Simulation summary

crystal	symmetry	method	remark	net magnetization [μB per atom]
strontium lead titanium oxide Sr₂Pb₂Ti₃O₁₀	Imm2, orthorhombic	DFT-r2SCAN	-	0.0
CsRbAg₂PdTe₃	Pbcm, orthorhombic	r2SCAN+rVV10	-	0.0
LiYGaPN₄	I4̄, tetragonal	DFT-r2SCAN	-	0.0
cobalt indium telluride CoInTe₂	C2, monoclinic	r2SCAN+rVV10	-	0.0
Mg₂Zn₂CrN₄S	C2, monoclinic	DFT-r2SCAN	-	0.0
Cs₃K₈SbTe₄	I4/m, tetragonal	r2SCAN+rVV10	-	0.0
strontium mercury telluride SrHgTe₂	Pnnm, orthorhombic	DFT-r2SCAN	-	0.0
Ba2XeO6	Fm-3m	DFT-r2SCAN	-	0.0
Cs₂PbC₁₄Bi₆	P3̄, trigonal	r2SCAN+rVV10	-	0.0
NaCaAsO4	Cmcm	r2SCAN+rVV10	-	0.0
CsHf11Bi3	P-3m1	DFT-r2SCAN	-	0.0
Nb₃SeS₃	P6₃/m, hexagonal	r2SCAN+rVV10	-	0.0
intermetallic VNi₄Pt₆Au₃	P4/mmm, tetragonal	DFT-r2SCAN	the magnetic order is undecided	0.3
intermetallic FeRuGa₆	Cmmm, orthorhombic	DFT-r2SCAN	-	0.0
cobalt scandium niobium oxide CoSc₅Nb₆O₂₄	P1̄, triclinic	DFT-r2SCAN	-	0.0
IrCu2Zn	C2/m	DFT-r2SCAN	-	0.0